Calculated properties

Cs3 I8 Mn2 (space group R3̄m); r2SCAN+U+rVV10; Drude plasma energy ħΩ_p 1.11 eV; Fermi velocity v_F (rms) 1.88 ×10⁵ m/s; bulk resistivity × electron mean free path 84.8 ×10⁻¹⁶ Ω m²; smallest principal plasma frequency 0.17 eV; Drude plasma energy (maximum over directions) 1.36 eV; resistivity–mean free path product along the best axis 57.3 ×10⁻¹⁶ Ω m²
V6IrSb (space group Pm-3); r2SCAN meta-GGA; Drude plasma energy ħΩ_p 2.42 eV; Fermi velocity v_F (rms) 1.79 ×10⁵ m/s; bulk resistivity × electron mean free path 16.1 ×10⁻¹⁶ Ω m²